Computed values

Formula & Symmetry & System & Method & Remark & Result \\
\hline
SiC & P6$_3$mc & substitutional Cr on the Si site at the C core of the basal 90° Shockley partial dislocation, 4H polytype, Burgers vector 1/3⟨1-100⟩, line along ⟨11-20⟩, glide plane (0001), core structure: glide set, with the single-period reconstruction, one defect per 12.3 Å of line & dielectric-dependent r2SCAN hybrid on r2SCAN geometries & the same calculation in r2SCAN missed its lab check in Si & segregation energy to the dislocation for charge state 0, sign chosen so that positive means attraction 0.99 eV \\
W & Im-3m & Au on W's site at the 1/2⟨111⟩ edge dislocation, Burgers vector 1/2⟨111⟩, line along ⟨112⟩, glide plane (110), one defect per 7.7 Å of line & RPBE on PBEsol geometries & the same calculation in r2SCAN missed its lab check & defect–dislocation binding energy, positive for attraction 1.47 eV \\
GaSb & F-43m & Ge on Sb's site at the Sb core of the 30° Shockley partial, Burgers vector 1/6⟨112⟩, line along ⟨110⟩, glide plane (111), core structure: glide set, with its core atoms paired along the line, one defect per 17.3 Å of line & HSE06 on r2SCAN geometries & the same calculation in r2SCAN missed its lab check in Si; includes the potential of a charged line, which depends on the cell; an electronic state is unsure & segregation energy to the dislocation for charge state -1, sign chosen so that positive means attraction 0.29 eV \\
Si & Fd$\bar{3}$m & substitutional Pt on the Si site at a perfect screw dislocation, Burgers vector 1/2⟨110⟩, line along ⟨110⟩, core structure: glide set, reconstructed with a double period, one defect per 15.4 Å of line & HSE06 on r2SCAN geometries & the same calculation in r2SCAN missed its lab check & segregation energy to the dislocation for charge state 0, sign chosen so that positive means attraction 1.65 eV \\
AlAs & F-43m & interstitial Zn at the As core of the 90° Shockley partial, Burgers vector 1/6⟨112⟩, line along ⟨110⟩, glide plane (111), core structure: glide set, with the double-period reconstruction, one defect per 16.1 Å of line & HSE06 on r2SCAN geometries & the same calculation in r2SCAN missed its lab check in Si; the core shifts or is rebuilt, so it depends on the defects' spacing & segregation energy to the dislocation for charge state 0, sign chosen so that positive means attraction 2.00 eV \\
GaN & P63mc & interstitial Na at the threading mixed (a+c) dislocation, Burgers vector 1/3⟨11-23⟩, line along [0001], glide plane (1-100), lowest core structure found, one defect per 10.4 Å of line & DFT-r2SCAN & this method missed its lab check in Si; the core shifts or is rebuilt, so it depends on the defects' spacing; may not be converged with the cell's size; the clean core glided as it trapped holes & dislocation binding energy for a Fermi level 0.5 eV above the valence band maximum, positive if attractive 2.91 eV; dislocation binding energy for a Fermi level 1.99 eV above the valence band maximum, positive if attractive 4.15 eV \\
InP & F$\bar{4}$3m & Cu substituting for In at the In-core 60° perfect dislocation, Burgers vector 1/2⟨110⟩, line along ⟨110⟩, glide plane (111), core structure: glide set, with a 5/7 ring and a single period, one defect per 16.7 Å of line & HSE06 on r2SCAN geometries & the same calculation in r2SCAN missed its lab check in Si & defect–dislocation binding energy at midgap E$_F$, q = 0 at the core and q = -2 in the bulk, positive for attraction 1.55 eV; segregation energy to the dislocation for charge state 0, sign chosen so that positive means attraction 2.05 eV; segregation energy to the dislocation for charge state -2, sign chosen so that positive means attraction 0.90 eV \\
GaP & F$\bar{4}$3m & substitutional Si on the Ga site at the P core of the Lomer edge dislocation, Burgers vector 1/2⟨110⟩, line along ⟨110⟩, glide plane (001), core structure: 5/7 ring, one defect per 15.4 Å of line & HSE06 on r2SCAN geometries & the same calculation in r2SCAN missed its lab check in Si; includes the potential of a charged line, which depends on the cell; the crystal between the cell's cores is strongly sheared & segregation energy to the dislocation for charge state +1, sign chosen so that positive means attraction 0.30 eV \\
AlN & P6$_3$mc & P_N at an (a+c)-type threading mixed dislocation, slip vector 1/3⟨11-23⟩, slip plane (1$\bar{1}$00), line sense [0001], minimum-energy core found, single defect in a cell 10.0 Å long along the line & dielectric-dependent r2SCAN hybrid on r2SCAN geometries & the same calculation in r2SCAN missed its lab check in Si; may not be converged with the cell's size & segregation energy to the dislocation for charge state 0, sign chosen so that positive means attraction 2.94 eV \\
GaAs & F$\bar{4}$3m & As vacancy at the undissociated screw dislocation, Burgers vector 1/2⟨110⟩, line along ⟨110⟩, core structure: glide set, reconstructed with a double period, one defect per 16.0 Å of line & DFT-r2SCAN & this method missed its lab check in Si & dislocation binding energy for a Fermi level 0.14 eV above the valence band maximum, positive if attractive 1.72 eV; dislocation binding energy for a Fermi level 0.79 eV above the valence band maximum, positive if attractive 2.30 eV \\
ZnSe & F$\bar{4}$3m & Cu_Zn substitutional defect at a 30° Shockley partial with Se core, Burgers vector 1/6⟨112⟩ on the (111) glide plane, line ∥ ⟨110⟩, lowest core energy found, defect spacing 16.0 Å along the line & DFT-r2SCAN & this method missed its lab check in Si; the core shifts or is rebuilt, so it depends on the defects' spacing & segregation energy to the dislocation for charge state 0, sign chosen so that positive means attraction 0.36 eV \\
ZnO & P6$_3$mc & Cu_i at the core of the mixed threading dislocation with b = 1/3⟨11-23⟩, slip vector 1/3⟨11-23⟩, slip plane (1$\bar{1}$00), line sense [0001], minimum-energy core found, single defect in a cell 10.4 Å long along the line & HSE06 on r2SCAN geometries & the same calculation in r2SCAN missed its lab check in Si; may not be converged with the cell's size & segregation energy to the dislocation for charge state +1, sign chosen so that positive means attraction 1.74 eV \\